DFT results

## Al3Ta3N8 [Pm, #6], biaxially strained by +1.5% in the (001) plane, cell otherwise fixed
PBEsol results
computed smallest direct gap: 2.422 eV